Simulation summary

Ge2Pb9C5 (space group R3m) by PBEsol -> mean density of states in a window of roughly ±0.4 eV centred on EF 0.416 states/eV per atom